Calculated properties

At the r2SCAN meta-GGA level, a neutral platinum-site vacancy (next to 10 Pt and 2 Rh) in trigonal Rh₂Pt₇ (space group P3̄1m) (supercell size: 27 atoms) shows an average outward relaxation of the first-neighbor shell around the defect of -0.070 angstrom and a largest atomic shift in the host crystal of 0.084 angstrom. According to r2SCAN meta-GGA, a neutral tellurium-site vacancy (site 1 of 4) in trigonal Hg₃SeTe₂ (space group P3m1) (supercell size: 36 atoms) (remark: doubtful: the cell, or its vacuum, may be too small for this result) has an average outward relaxation of the first-neighbor shell around the defect of -0.291 angstrom and a largest atomic shift in the host crystal of 2.819 angstrom. According to GGA-PBEsol, a neutral germanium-site vacancy (site 1 of 4) in monoclinic SnGe₄S₄Te (space group Cm) (supercell size: 30 atoms) has an average outward relaxation of the first-neighbor shell around the defect of 0.016 angstrom and a largest atomic shift in the host crystal of 0.287 angstrom. According to GGA-PBEsol, a neutral barium-site vacancy in monoclinic BaTeSe₂ (space group C2/c) (supercell size: 32 atoms) has an average outward relaxation of the first-neighbor shell around the defect of -0.012 angstrom and a largest atomic shift in the host crystal of 0.165 angstrom. At the r2SCAN meta-GGA level, a neutral O vacancy in rutile-type ZrO2 (space group P42/mnm) (24-atom cell) shows an average outward relaxation of the first-neighbor shell around the defect of -0.004 angstrom and a largest atomic shift in the host crystal of 0.056 angstrom. At the r2SCAN meta-GGA level, a neutral Zn-on-In antisite in Mg5ZnIn2 (space group C2/m) (32-atom cell) shows an average outward relaxation of the first-neighbor shell around the defect of -0.060 angstrom and a largest atomic shift in the host crystal of 0.098 angstrom. According to r2SCAN meta-GGA, a neutral gold-site vacancy (site 3 of 3) in rhombohedral Ba₃Au₄ (space group R3̄) (supercell size: 28 atoms) has an average outward relaxation of the first-neighbor shell around the defect of 0.039 angstrom and a largest atomic shift in the host crystal of 0.438 angstrom. At the r2SCAN meta-GGA level, a neutral palladium antisite on the hafnium site (20-fold site) in monoclinic Hf₃Pd₂Al₇ (space group C2/m) (supercell size: 36 atoms) shows an average outward relaxation of the first-neighbor shell around the defect of 0.011 angstrom and a largest atomic shift in the host crystal of 0.061 angstrom. At the r2SCAN meta-GGA level, a neutral antimony-site vacancy in rhombohedral Nb₂CSb (space group R3̄m) (supercell size: 28 atoms) shows an average outward relaxation of the first-neighbor shell around the defect of -0.029 angstrom and a largest atomic shift in the host crystal of 0.052 angstrom. According to r2SCAN meta-GGA, a neutral hafnium-site vacancy (site 2 of 5) in tetragonal Hf₁₂In₃Ga (space group P4/mmm) (supercell size: 32 atoms) has an average outward relaxation of the first-neighbor shell around the defect of -0.080 angstrom and a largest atomic shift in the host crystal of 0.159 angstrom. According to r2SCAN meta-GGA, a neutral In-on-Pd antisite (site 4 of 5) in Pd14InSb (space group P4/mmm) (32-atom cell) has an average outward relaxation of the first-neighbor shell around the defect of 0.014 angstrom and a largest atomic shift in the host crystal of 0.018 angstrom. According to r2SCAN meta-GGA, a neutral Ba vacancy in Ba2TlNbO6 (space group R-3) (40-atom cell) has an average outward relaxation of the first-neighbor shell around the defect of 0.120 angstrom and a largest atomic shift in the host crystal of 0.266 angstrom. At the r2SCAN meta-GGA level, a neutral As vacancy (site 3 of 4) in In3Al4As4Sb3 (space group P1) (42-atom cell) shows an average outward relaxation of the first-neighbor shell around the defect of -0.361 angstrom and a largest atomic shift in the host crystal of 0.411 angstrom. According to r2SCAN meta-GGA, a neutral zirconium-site vacancy in hexagonal HfZrPd₄In₂ (space group P6̄m2) (supercell size: 32 atoms) has an average outward relaxation of the first-neighbor shell around the defect of 0.061 angstrom and a largest atomic shift in the host crystal of 0.136 angstrom. At the r2SCAN meta-GGA level, a neutral gallium-site vacancy (site 2 of 3) in orthorhombic In₃Ga₅P₈ (space group Amm2) (supercell size: 32 atoms) shows an average outward relaxation of the first-neighbor shell around the defect of -0.124 angstrom and a largest atomic shift in the host crystal of 0.273 angstrom. According to GGA-PBEsol, a neutral oxygen-site vacancy (4-fold site) in orthorhombic LiNb₂O₄ (space group Pnnm) (supercell size: 28 atoms) has an average outward relaxation of the first-neighbor shell around the defect of 0.073 angstrom and a largest atomic shift in the host crystal of 0.280 angstrom. At the r2SCAN meta-GGA level, a neutral nickel-site vacancy (site 2 of 2) in tetragonal Ni₃GeSe₄ (space group I4̄2m) (supercell size: 32 atoms) shows an average outward relaxation of the first-neighbor shell around the defect of -0.047 angstrom and a largest atomic shift in the host crystal of 0.055 angstrom. According to r2SCAN meta-GGA, a neutral sulfur-site vacancy in orthorhombic Rb₂Zn₃S₄ (space group Ibam) (supercell size: 36 atoms) has an average outward relaxation of the first-neighbor shell around the defect of -0.276 angstrom and a largest atomic shift in the host crystal of 0.470 angstrom. At the r2SCAN meta-GGA level, a neutral zinc antisite on the titanium site in hexagonal Ti₃Ir₂Zn₃ (space group P6̄2m) (supercell size: 24 atoms) shows an average outward relaxation of the first-neighbor shell around the defect of 0.014 angstrom and a largest atomic shift in the host crystal of 0.069 angstrom. At the r2SCAN meta-GGA level, a neutral silver antisite on the selenium site in cubic Ag₃AsSe₄ (space group P4̄3m) (supercell size: 32 atoms) shows an average outward relaxation of the first-neighbor shell around the defect of 0.260 angstrom and a largest atomic shift in the host crystal of 0.409 angstrom. According to r2SCAN meta-GGA, a neutral selenium antisite on the tellurium site (site 3 of 7) in triclinic Sn₄Ge₄SeTe₇ (space group P1) (supercell size: 32 atoms) has an average outward relaxation of the first-neighbor shell around the defect of -0.068 angstrom and a largest atomic shift in the host crystal of 0.151 angstrom. At the r2SCAN meta-GGA level, a neutral magnesium-site vacancy in orthorhombic MgRuSi₄ (space group Fmmm) (supercell size: 24 atoms) shows an average outward relaxation of the first-neighbor shell around the defect of -0.127 angstrom and a largest atomic shift in the host crystal of 0.168 angstrom. At the r2SCAN meta-GGA level, a neutral P-on-Ti antisite in TiIrP (space group Pnma) (24-atom cell) shows an average outward relaxation of the first-neighbor shell around the defect of 0.023 angstrom and a largest atomic shift in the host crystal of 0.332 angstrom. At the GGA-PBEsol level, a neutral iron-site vacancy (next to 4 Co and 4 Fe) in tetragonal Fe₄Co₃ (space group I4/mmm) (supercell size: 35 atoms) shows an average outward relaxation of the first-neighbor shell around the defect of -0.058 angstrom and a largest atomic shift in the host crystal of 0.076 angstrom. At the r2SCAN meta-GGA level, a neutral tellurium-site vacancy in tetragonal Cu₂GaAlTe₄ (space group I4̄2m) (supercell size: 32 atoms) shows an average outward relaxation of the first-neighbor shell around the defect of 0.066 angstrom and a largest atomic shift in the host crystal of 1.369 angstrom. According to r2SCAN meta-GGA, a neutral silicon-site vacancy (3-fold site) in monoclinic Zr₃Ni₂Si₄ (space group C2/m) (supercell size: 27 atoms) has an average outward relaxation of the first-neighbor shell around the defect of 0.074 angstrom and a largest atomic shift in the host crystal of 0.385 angstrom. At the r2SCAN meta-GGA level, a neutral lithium antisite on the molybdenum site in O3-LiMoO₂ (supercell size: 28 atoms) shows an average outward relaxation of the first-neighbor shell around the defect of -0.098 angstrom and a largest atomic shift in the host crystal of 0.227 angstrom. According to r2SCAN meta-GGA, a neutral calcium antisite on the palladium site (site 2 of 3) in tetragonal Ca₂Pd₄InSb₃ (space group P4̄m2) (supercell size: 30 atoms) has an average outward relaxation of the first-neighbor shell around the defect of 0.241 angstrom and a largest atomic shift in the host crystal of 0.243 angstrom. According to r2SCAN meta-GGA, a neutral phosphorus-site vacancy (next to 1 Al and 3 In) in rhombohedral InGaAl₂P₄ (space group R3m) (supercell size: 32 atoms) has an average outward relaxation of the first-neighbor shell around the defect of -0.181 angstrom and a largest atomic shift in the host crystal of 0.314 angstrom. According to r2SCAN meta-GGA, a neutral magnesium-site vacancy (next to 1 S and 3 Te) in rhombohedral Mg₂Zn₅STe₆ (space group R3m) (supercell size: 42 atoms) has an average outward relaxation of the first-neighbor shell around the defect of -0.205 angstrom and a largest atomic shift in the host crystal of 0.258 angstrom. According to r2SCAN meta-GGA, a neutral gallium-site vacancy in orthorhombic InGaNAs (space group Pmm2) (supercell size: 32 atoms) (remark: doubtful: a label or description may not fit the structure that was computed) has an average outward relaxation of the first-neighbor shell around the defect of 0.484 angstrom. According to r2SCAN meta-GGA, a neutral Cu vacancy in LaCu4Al8 (space group Immm) (26-atom cell) has an average outward relaxation of the first-neighbor shell around the defect of -0.025 angstrom and a largest atomic shift in the host crystal of 0.068 angstrom.